{"formula": "RbHS (rubidium hydrogen sulfide)", "sg": "P21/m, #11", "case": "on the lattice of KHS", "xc": "r²SCAN", "computed Eg (direct) [eV]": 3.983}
{"formula": "Ba3MgO4", "sg": "R-3c", "xc": "r2SCAN+D4", "CBM effective mass [m0]": 0.55}
{"formula": "ordered Sc0.5Ga0.5N", "sg": "P4mm, #99", "xc": "M06-SX", "computed Eg [eV]": 1.81}
{"formula": "ordered ScP0.25As0.75", "sg": "Cmmm, #65", "case": "-3% uniaxial strain along [010]", "xc": "AM05", "DOS within ~0.2 eV of EF [states/eV per atom]": 0.140}
{"formula": "Ti3N4", "sg": "R-3m", "xc": "TASK", "computed Eg (direct) [eV]": 0.194}
{"formula": "Al7P2As3Sb2", "sg": "R3m, #160", "case": "+1.5% biaxial strain in the (10-10) plane", "xc": "PBEsol+D3(BJ)", "remark": "doubtful: the gap is so narrow that the bands may be crossed or inverted", "computed Eg (direct) [eV]": 0.327}
{"formula": "KLi2Bi", "sg": "R-3m", "xc": "r2SCAN0", "cell volume per atom [Å³ per atom]": 29.1}
{"formula": "Ta5Pt", "sg": "C2/m", "xc": "SevenNet-0 (machine-learned potential)", "isotropic shear modulus μ (Hill approximation) [GPa]": 20.59, "polycrystalline Young's modulus (Hill) [GPa]": 59.81, "VRH Poisson's ratio": 0.452, "vL (polycrystal) [km s⁻¹]": 3.725, "speed of sound (shear waves, polycrystal) [km s⁻¹]": 1.098, "Debye temperature derived from elastic moduli [K]": 142.7}
{"formula": "ZnSc2In", "sg": "Cmcm, #63", "xc": "GGA-PBEsol", "frequency of the lowest Γ-point optical mode (negative values denote imaginary frequencies) [cm-1]": 49.97}
{"formula": "Ca3Sn2PbTe6", "sg": "C2/m, #12", "case": "+1% biaxial strain in the (001) plane", "xc": "GGA-PBEsol", "frequency of the lowest Γ-point optical mode (negative values denote imaginary frequencies) [cm-1]": 16.52}
{"formula": "CsRbTlInTe2", "sg": "Pm, #6", "xc": "GGA-PBEsol", "ΔHf [eV atom⁻¹]": -0.58}
{"formula": "ordered In1.5Ga0.5STe2", "sg": "P1, #1", "xc": "r²SCAN", "static relative permittivity": 11.8}
{"formula": "CaLu2AlO", "sg": "P4/mmm", "xc": "LDA", "DOS within ~0.2 eV of EF [states/eV per atom]": 0.398}
{"formula": "B3N2Sb", "sg": "P3m1, #156", "xc": "GGA-PBEsol", "frequency of the lowest Γ-point optical mode (negative values denote imaginary frequencies) [cm-1]": 84.97}
{"formula": "GaCoF6", "sg": "R-3, #148", "xc": "GGA-PBEsol", "speed of sound (shear waves, polycrystal) [km s⁻¹]": 3.050, "Debye temperature derived from elastic moduli [K]": 434.4}
{"formula": "YPt2Pd", "sg": "Cmmm, #65", "xc": "HSE06", "DOS within ~0.4 eV of EF [states/eV per atom]": 0.445}
{"formula": "Ti2Cd", "sg": "I4/mmm", "xc": "PET-OMat-S (machine-learned potential)", "frequency of the lowest Γ-point optical mode (negative values denote imaginary frequencies) [cm-1]": 104.6}
{"formula": "CaMoO4 (calcium molybdate)", "sg": "P21/c, #14", "measured": "CaMoO4 (I41/a): formation enthalpy = -1544.6 kJ/mol (298 K)", "xc": "HSE06", "ΔHf [eV atom⁻¹]": -2.46}
{"formula": "CdMn2TiO6", "sg": "R3", "case": "on the lattice of CdMn2SnO6", "xc": "HSE06", "average nearest-neighbor distance [Å]": 1.975, "average of the 6 shortest interatomic distances from the Ti site [Å]": 1.987}
{"formula": "MgPt2Ga", "sg": "P4/mmm, #123", "xc": "PET-OMat-S (machine-learned potential)", "cell volume per atom [Å³ per atom]": 15.4}
{"formula": "HgPbF6", "sg": "R-3, #148", "xc": "DD-RSH-CAM", "computed Eg (direct) [eV]": 5.740}
{"formula": "Ca3BSbO3", "sg": "P63/mmc", "xc": "r²SCAN", "CBM effective mass [m0]": 0.71}
{"formula": "CaMnF6", "sg": "R-3m, #166", "xc": "r²SCAN", "remark": "doubtful", "CBM effective mass [m0]": 2.84}
{"formula": "In4PAs3", "sg": "P-4m2", "xc": "GGA-PBEsol", "compression modulus [GPa]": 58}